DFT results

MACE-MPA-0+D3(BJ) (machine-learned potential) predicts that Al4GeO8 (space group C2/m) has a G_H of 96.80 GPa, an E_VRH of 244.5 GPa, a Poisson's ratio (Hill) of 0.263, a longitudinal wave velocity of the polycrystalline aggregate of 8.746 km s⁻¹, an aggregate shear-wave velocity V_S of 4.960 km s⁻¹ and an elastic Debye temperature θ_D of 761.7 K.